Within transition-state theory on HSE06-D3(BJ)//r²SCAN+rVV10, the reaction CH3O3S* + H2O → MeSO3H + OH* at a full inhibitor layer of methanesulfonic acid (bound by MeSO3H + OH* → CH3SO3* + H2O; 4.2 per nm²) on OH-terminated amorphous HfO<sub>2</sub> (6.7 OH nm⁻²) (1.19 nm² surface unit cell, gas-phase pressure of 10 Pa) (remark: r2SCAN+rVV10 missed its lab check on layers' densities and losses; a higher saddle may lie on the way; an upper limit; one patch of a glass that a learned potential made) is found to have a Arrhenius activation energy of the reaction from the adsorbed state (250 °C) of 2.53 eV, a log10 of the rate constant of the reaction from the adsorbed state in s⁻¹ (250 °C) of -11.2 and a log10 of the reaction probability per collision (250 °C) of -20.5. The reaction N-H* + HfCl4 → N-HfCl3* + HCl at a full inhibitor layer of 2,2,6,6-tetramethyl-3,5-heptanedione (enol) (bound by Hthd + NH2* → C11H19O2* + NH3; 1.7 per nm²), less one molecule per cell, on amorphous Si3N4 with 4.3 NH2 and 4.3 NH per nm² (1.16 nm² cell, gas at 10 Pa) was studied in transition-state theory on r²SCAN+rVV10 (remark: not checked against measurements; its edge-sharing tetrahedra may be unusually reactive; one patch of a glass that a learned potential made; the reference layer relaxed to a lower form; the slab has a lower form; with estimated vibrations), where its Arrhenius activation energy of the reaction from the adsorbed state (250 °C) equals 1.25 eV, its log10 of the prefactor of the reaction from the adsorbed state in s⁻¹ (250 °C) equals 13.1, its log10 of the rate constant of the reaction from the adsorbed state in s⁻¹ (250 °C) equals 1.1, its log10 of the reverse rate constant in s⁻¹ (250 °C) equals 10.4, its Arrhenius activation energy of desorption of the gaseous product (250 °C) equals 0.38 eV and its log10 of the prefactor of desorption of the gaseous product in s⁻¹ (250 °C) equals 15.8.